We ran rev-vdW-DF2 on Ge2SbGaTe5 (P3m1, trigonal) (-0.75% biaxial strain in the (0001) plane) and found that its volume is 28.2 Å³/atom.
When BiSb3Se6 (R3m) (-4.5% biaxial strain in the (0001) plane) is calculated with DFT-LDA, the calculated band gap is 0.00 eV.
When CdSnSb2 (R3m, rhombohedral) is calculated with SevenNet-l3i5 (machine-learned potential), the bulk modulus is 35 GPa.
We ran GGA-PBEsol on TiMoN2 (P63/mmc, hexagonal) (-1% biaxial strain in the (0001) plane) and found that its strain normal to the (0001) plane is 0.429 %.
When Ga2Se2Te (R-3m, rhombohedral) is calculated with PBE+D3(BJ), the density of states within about 0.2 eV of the Fermi level is 0.293 states/eV per atom.
We ran DFT-LDA on ZnGeN2 (P-6m2, hexagonal) (at 6 GPa) (remark: doubtful) and found that its density of states within about 0.2 eV of the Fermi level is 0.269 states/eV per atom.
We ran GGA-PBE on B6N5P (Cm, monoclinic) (+2.4% biaxial strain in the (001) plane) and found that its longest distance from P to its first shell of neighbours is 1.875 Å and its strain normal to the (001) plane is -0.945 %.
When a sheet of In5GaS6 (on the lattice of In5GaSe6) is calculated with HSE06@PBE, the electron affinity is 4.75 eV.